Simulation summary

1. Cs2Cu2PaSe4 (cesium copper protactinium selenide) in C2/m, monoclinic: r2SCAN+rVV10 largest spin moment within a sphere 0.98 μB